DFT results

With r²SCAN, we obtain for a B atom occupying a Si lattice site (BSi) in TaSi₂ (tantalum disilicide) (P6₂22, hexagonal) (remark: not checked against measurements) a formation energy relative to the most stable B site in the extreme Si-rich limit, where a native defect has zero formation energy of 1.48 eV.